Simulation summary

[LDA (VWN)] monoclinic Ba2Sr4N3H3 [#12] (remark: doubtful: it includes the strain energy of another functional's geometry): energy of mixing from Ba2NH and Sr2NH in the P-3m1 structure = 2.868 meV/atom
[WC] monoclinic Ba4Sr2N3H3 [#12] (remark: doubtful: it includes the strain energy of another functional's geometry): energy of mixing from Ba2NH and Sr2NH in the P-3m1 structure = 4.135 meV/atom